{"formula": "wurtzite AlN", "sg": "P6_3mc, hexagonal", "case": "Sc-for-Al substitution neighboring the N vacancy, charge +1, atom: Al with 3 N at 1.85 to 1.88 Å, 1.9 Å from the defect", "xc": "r²SCAN", "remark": "leaves out electrons in basins with no nucleus", "Bader charge of Al (ground state) [e]": 1.89, "change in the Bader charge of Al (from the perfect crystal) [e]": -0.51}
{"formula": "monoclinic Al7BN8", "sg": "Cm, monoclinic", "case": "Pt-for-B substitution, an ordered alloy", "xc": "r2SCAN with HSE06 band edges", "remark": "spin-orbit coupling matters here, and is left out; less sure for a partly filled d or f shell; a charge may not be stable; an unsure finite-size correction; the host's gap may be too narrow", "transition level above valence band (+3/+2) [eV]": 0.04, "transition level below conduction band (+3/+2) [eV]": 5.04}
{"formula": "cubic ordered Mg0.125Zn0.875Se", "sg": "F-43m, cubic", "case": "Cr-for-Zn substitution, an ordered alloy, on the 4b site with 4 Se neighbours at a mean 2.47 Å, with the pure elements as reservoirs", "xc": "HSE", "remark": "a hybrid suits this metal reservoir poorly; not checked against measurements", "formation energy with Fermi level in mid gap [eV]": 0.70, "most stable charge with Fermi level in mid gap [e]": 0.00, "formation energy with Fermi level at valence band top (charge +1) [eV]": 0.23, "formation energy with Fermi level at valence band top (charge 0) [eV]": 0.70, "formation energy with Fermi level at valence band top (charge -1) [eV]": 2.92}
{"formula": "bare Ru(0001) surface", "case": "band of the skeletal bend at CH bonded to two C and N (mixed with the rock of CH3 bonded to C; the 2nd highest in wavenumber of 3 such; one mode per cell) at the reacting site after the step SiH3(NiPr2) → SiH3* + NiPr2*, 1.0 nm² cell", "xc": "rev-vdW-DF2", "remark": "not checked against measurements; the product may have lower forms", "infrared intensity (per cell, field normal to the surface) [km/mol]": 0.0}
{"formula": "entrance-channel complex of the gas-phase RhCl(CO) + SiHCl3 → RhH(SiCl3)Cl(CO) oxidative addition", "case": "triplet", "xc": "PW6B95-D3(BJ)//ωB97X-D3(BJ)", "remark": "not checked against measurements", "enthalpy at 298 K relative to the separated reactants [kJ/mol]": -43.0}
{"formula": "InGaZnO4 (R3m) with Sb on 11.1% of the Zn sites (1.4×10²¹ cm⁻³)", "case": "crystal with Ga and Zn in separate layers, periodic array of neutral dopants, at the undoped r2SCAN lattice, site symmetry m, no spin-orbit coupling", "xc": "LAK on r2SCAN geometries", "remark": "the same calculation in HSE06 missed its lab check; another form is close in energy, and other methods may prefer it", "rise of the absorption edge (undoped host with as many electrons in rigid bands) [eV]": 1.323, "optical effective mass (undoped host with as many electrons in rigid bands) [m_e]": 0.466, "unscreened plasma energy (undoped host with as many electrons in rigid bands) [eV]": 2.01}
{"formula": "solid Tb(C5Me5)2(allyl)", "case": "molecular crystal, space group I-4, 4 formula units per primitive cell", "xc": "r2SCAN-D4//rev-vdW-DF2", "remark": "the same calculation in rev-vdW-DF2 missed its lab check on differences between like compounds", "static sublimation energy (no vibrations) [kJ/mol]": 113.8, "sublimation enthalpy at 298 K (estimated as the static energy minus 2RT) [kJ/mol]": 108.8, "D4 dispersion part of the static sublimation energy [kJ/mol]": 76.0}
{"formula": "Zn on 1L 1T-HfS2 (one adsorbed atom)", "case": "unreacted with the surface", "xc": "r2SCAN+rVV10", "remark": "this method missed its lab check", "binding energy against the free atom (positive if bound) [eV]": 0.18}
{"formula": "protolytic elimination of HCl from MoO(OH)Cl3 + H2O to form MoO(OH)2Cl2 in the gas phase", "xc": "transition-state theory with Eckart tunneling on CCSD(T)//ωB97X-D3(BJ)", "remark": "the same calculation in ωB97M-V missed its lab check on rates; its basis overbinds saddles with such heavy atoms, so the barrier is probably too low", "log10 of the rate constant in cm³ molecule⁻¹ s⁻¹ (100 °C, high-pressure limit)": -15.0, "log10 of the rate constant in cm³ molecule⁻¹ s⁻¹ (200 °C, high-pressure limit)": -14.8, "log10 of the rate constant in cm³ molecule⁻¹ s⁻¹ (300 °C, high-pressure limit)": -14.7, "log10 of the rate constant in cm³ molecule⁻¹ s⁻¹ (400 °C, high-pressure limit)": -14.5}
{"formula": "hexagonal TaN", "sg": "P-62m, hexagonal", "case": "V_Ta–Br complex, the lowest of the inequivalent Ta sites", "xc": "PBEsol on rescaled r2SCAN geometries", "remark": "not checked against measurements; the small cell strains the interstitial, raising its energy; includes the vacancy's move to another kind of site", "log10 of the vacancies per host atom needed to trap half of the Br (100 °C)": -71.8, "log10 of the vacancies per host atom needed to trap half of the Br (400 °C)": -40.0, "log10 of the vacancies per host atom needed to trap half of the Br (800 °C)": -25.3}
{"formula": "amorphous indium-zinc oxide (1:3 In:Zn)", "case": "O atom (neighbours Zn at 1.96 Å (which has 4 O), Zn at 2.00 Å (5 O), In at 2.10 Å (5 O), In at 2.47 Å (6 O)), defect-free, quenched sample 7, 1 eV broadening, energy scale calibrated to ZnO's measured peak", "xc": "LAK with a full core hole on r2SCAN geometries", "remark": "not checked against measurements; a learned potential made the glass", "peak cross-section of the O K-edge absorption (1st of 3 peaks) [Mb]": 1.11, "peak cross-section of the O K-edge absorption (2nd of 3 peaks) [Mb]": 0.80, "peak cross-section of the O K-edge absorption (3rd of 3 peaks) [Mb]": 0.41}
{"formula": "formation of ScBr2* and Br* from adsorbed ScBr3 on (010)-oriented ScSi with Sc/Si surface termination (Miller indices for c < a < b)", "xc": "r2SCAN+rVV10//rev-vdW-DF2", "remark": "the same calculation in rev-vdW-DF2 missed its lab check", "activation barrier from the adsorbed reactant [eV]": 0.64, "energy of the transition state relative to the gas-phase reactant [eV]": -3.63}
{"formula": "pristine Ti(0001)", "case": "S atom (in C2H5S; bonded to C, and to 4 Ti of the surface) of reacted EtSH (split into C2H5S (on Ti) and H (on Ti)), coverage 0.84 per nm²", "xc": "r2SCAN+rVV10", "remark": "other products may be lower", "bond length S-C [Å]": 1.85, "shortest bond length S-Ti (to the surface) [Å]": 2.37, "longest bond length S-Ti (to the surface) [Å]": 2.76, "height above the adsorbate-free surface's top heavy atom [Å]": 1.6}
{"formula": "reaction SiH2Cl2* → SiH2Cl* + Cl* on Si-terminated IrSi(011) (axes b < a < c) precovered with 2.5 CH2CHCH2 per nm²", "case": "1.57 nm² cell", "xc": "harmonic transition-state theory on r2SCAN+rVV10//rev-vdW-DF2", "remark": "the same calculation in rev-vdW-DF2 missed its lab check on clean surfaces' barriers; DFT didn't follow the whole path", "log10 of the forward rate constant in s⁻¹ (200 °C)": 7.4, "log10 of the forward rate constant in s⁻¹ (300 °C)": 8.0, "log10 of the forward rate constant in s⁻¹ (400 °C)": 8.5, "log10 of the backward rate constant in s⁻¹ (300 °C, per site at unit coverages)": -5.4, "log10 of the reaction probability per collision from the gas (300 °C, if the layer doesn't block it)": -4.6}
{"formula": "Ti(OiPr)4 adsorbed on bare TiN(111), ending in Ti", "case": "coverage 0.68 per nm², intact", "xc": "r2SCAN+rVV10", "remark": "may include a change of the slab's magnetic state; the slab's magnetism is unchecked; the slab's magnetism is probably much exaggerated; at best metastable, as a reacted form is lower in r2SCAN+rVV10", "deformation energy of the surface [eV]": 0.25, "deformation energy of the adsorbate [eV]": 3.28, "interaction energy of the deformed adsorbate and surface [eV]": -7.74, "nonlocal dispersion term of the adsorption energy [eV]": -1.36}
{"formula": "Ru(EtCp)2 adsorbed on hydroxylated wurtzite ZnO(0001), with 5.6 bridging OH per nm²", "case": "coverage 0.92 per nm², intact", "xc": "RPBE-D3//r2SCAN+rVV10", "remark": "not checked against measurements; the slab has an unscreened polarization field", "adsorption energy (negative if bound) [eV]": -1.22}
{"formula": "H-covered Ge(110)", "case": "reaction H* + H* → H2(g) (recombinative desorption) at two top atoms that face each other across a trough (Ge-H and Ge-H), 1.36 nm² cell", "xc": "transition-state theory on HSE06-D3(BJ)//r2SCAN+rVV10", "remark": "r2SCAN+rVV10 missed its lab check on barriers", "log10 of the rate constant of crossing the barrier in s⁻¹ (300 °C)": -0.9, "log10 of the rate constant of crossing the barrier in s⁻¹ (400 °C)": 1.4, "log10 of the rate constant of crossing the barrier in s⁻¹ (500 °C)": 3.2}
{"formula": "cubic NiAl", "sg": "Pm-3m, cubic", "case": "atomic H_ads on the (110) face, unreconstructed, with the step along [1-11], on the vicinal (5 4 -1) surface with terraces 10.5 Å wide, one H per 9.9 Å of step, with H in the terrace's middle, bonded to 2 Ni of the terrace", "xc": "GGA-PBEsol", "remark": "converged only to about 0.04 eV", "change in the work function from the clean surface's [eV]": -0.03}
{"formula": "Si/Ti-terminated C54-TiSi2(131) (axes a < b < c) with adsorbed cyclo[CH(SiCl3)CHCHCHCH]", "xc": "rev-vdW-DF2", "remark": "some starts fell apart, so it may be short-lived", "zero-point energy change on adsorption [eV]": -0.02, "net Bader charge on the adsorbate [e]": -0.98, "work function change on adsorption (one adsorbate per 1.11 nm²) [eV]": -0.21, "highest harmonic wavenumber of the adsorbate [cm-1]": 3138}
{"formula": "N dangling bond (backed by two Si) with added H near the interface of Si3N4 on the polar faces of Al0.25Ga0.75N", "case": "3.4 Å into the amorphous Si3N4 from interface 2, the N face, (000-1), of Al0.25Ga0.75N against Si3N4", "xc": "HSE", "remark": "one site in one model; a lower structure may be missing; not checked against measurements", "binding energy (positive if bound) relative to interstitial H 5.7 Å into the amorphous Si3N4 (Fermi level at mid-gap of Al0.25Ga0.75N) [eV]": 1.69}
{"formula": "Ga2O3 in the amorphous state", "case": "O atom (bonded to 3 Ga at 1.80 to 1.96 Å), defect-free, quenched sample 6", "xc": "r²SCAN", "remark": "such values missed their lab check; a learned potential made the glass", "quadrupole coupling C_Q of ¹⁷O [MHz]": 4.81, "field-gradient asymmetry η": 0.61}
{"formula": "an intermediate of the gas-phase ligand exchange Ti(N(CH3)2)3Cp + AlH3 → TiH(N(CH3)2)3 + AlH2Cp", "case": "singlet, with both the old and the new bonds", "xc": "ωB97X-D3(BJ)", "entropy at 298 K and 1 bar relative to the separated reactants [J/(mol K)]": -152.5, "Ti-Al distance (additional bond between the two reactants) [Å]": 3.13, "Ti-Al Mayer bond order (additional bond between the two reactants)": 0.25, "total Hirshfeld charge on the first reactant's atoms [e]": 0.19}
{"formula": "amorphous oxide with a metal composition of In:Ga:Zn = 3:1:1", "case": "O atom (bonded to 1 In, 1 Ga and 1 Zn; 2.90 Å from the defect) at interstitial H (charge -1; as a hydroxyl; nearest metals Zn at 2.6 Å, In at 2.9 Å, In at 2.9 Å, Ga at 3.0 Å and In at 3.1 Å)", "xc": "r²SCAN", "remark": "not checked against measurements; a learned potential made the glass; it may ionize in a larger cell; metals trap two of the electrons, and in HSE06 such forms are almost never as stable as charge +1; without the cell's charged background, about 0.2 eV higher per unit of positive charge; with the core hole its sign may differ", "initial-state O 1s binding-energy shift (relative to its element's mean in the defect-free film) [eV]": -0.02, "initial-state O 1s binding-energy shift (relative to the same atom without the defect) [eV]": -0.02}
{"formula": "amorphous gallium-zinc oxide (2:1 Ga:Zn)", "case": "Ga atom (bonded to 4 O; 3.50 Å from the defect) at interstitial H (charge +1; as a hydroxyl; nearest metals Zn at 2.4 Å, Ga at 2.4 Å, Ga at 2.6 Å, Zn at 2.6 Å and Ga at 2.8 Å)", "xc": "r²SCAN", "remark": "not checked against measurements; a learned potential made the glass; includes a lasting rearrangement of the glass; without the cell's charged background, about 0.2 eV higher per unit of positive charge; with the core hole its sign may differ", "initial-state Ga 1s binding-energy shift (relative to its element's mean in the defect-free film) [eV]": -0.12, "initial-state Ga 1s binding-energy shift (relative to the same atom without the defect) [eV]": 0.02}